Computed values

Calculations on an O atom (bonded to 1 In and 2 Ga at 1.81 to 2.14 Å) in a-InGaZnO4 at a low density of 5.24 g/cm³ (pristine structure from quench run 2) with r²SCAN (remark: such values missed their lab check; a learned potential made the glass) yield a quadrupole coupling C_Q of ¹⁷O of 5.17 MHz and a field-gradient asymmetry η of 0.24.
Calculations on tricarbonyl(trimethylenemethane)ruthenium adsorbed on a full inhibitor layer of butyltrihydroxysilane (bound by Si(nBu)(OH)3 + H* → SiC4H11O2* + H2O; 2.8 per nm²) on amorphous SiO2 with 4.1 OH/nm² (1.45 nm² supercell, gas pressure 10 Pa) with transition-state theory on optB88-vdW//r²SCAN+rVV10 (remark: not checked against measurements; one patch of a glass that a learned potential made; the slab has a lower form; with estimated vibrations) yield a log10 of the equilibrium fractional coverage by the intact molecule, ignoring reactions (250 °C) of -5.7.
Calculations on Ge on Ga's site next to interstitial H in beta-Ga2O3 [C2/m] (in its lowest form at each charge) with r²SCAN (remark: the pair may not be bound; not checked against measurements) yield a lowest principal value of the elastic dipole (positive if it expands the crystal) (charge +2, Fermi level at the valence band top) of -1.4 eV, a middle principal value of the elastic dipole (positive if it expands the crystal) (charge +2, Fermi level at the valence band top) of 2.7 eV and a highest principal value of the elastic dipole (positive if it expands the crystal) (charge +2, Fermi level at the valence band top) of 4.5 eV.
With r²SCAN+rVV10//rev-vdW-DF2, we obtain for adsorbed CH3CH2CHCH2 on Ru(10-11) (remark: the same calculation in rev-vdW-DF2 missed its lab check on binding energies) a harmonic free energy of adsorption at 10 Pa (200 °C) of -0.77 eV, a harmonic free energy of adsorption at 10 Pa (300 °C) of -0.49 eV and a harmonic free energy of adsorption at 10 Pa (400 °C) of -0.21 eV.
Calculations on initially clean monoclinic HfO2(-111) with 5.3 O per nm² each replaced by 2 Cl (periodic surface cell, 1.31 nm² in area) with r²SCAN+rVV10 (remark: a rebuilt layer, which a real surface needn't reach; from a provisional projection) yield a mean Cl-Hf ICOHP (added Cl bonded to 2 Hf) of -3.56 eV and a mean Cl-Hf bond order ICOBI (added Cl bonded to 2 Hf) of 0.53.
Calculations on the cyclo[C(CHCH3)CHCHCHCH] surface species on rhodium (211) with RPBE//rev-vdW-DF2 (remark: the same calculation in rev-vdW-DF2 missed its lab check on binding energies) yield a harmonic free energy of adsorption at 10 Pa (200 °C) of -0.34 eV, a harmonic free energy of adsorption at 10 Pa (300 °C) of -0.04 eV and a harmonic free energy of adsorption at 10 Pa (400 °C) of 0.26 eV.
Calculations on the Σ51 (551)[1-10] symmetric tilt grain boundary in diamond-cubic Si with PBEsol (remark: not checked against measurements) yield a work of separation of 2.76 J/m².
Calculations on a Cl atom (in Cl2Ga; bonded to Ga) of reacted GaCl3 (split into Cl2Ga (on Al and Ni) and Cl (on Al and Ni)) on bare NiAl(110) (coverage 1.08 per nm²) with RPBE ΔSCF on r²SCAN+rVV10 geometries (remark: its lab check passed, but had no case like this; other products may be lower) yield a core-level Cl 2p3/2 binding energy (from the Fermi level, calibrated to one measured line) of 198.54 eV.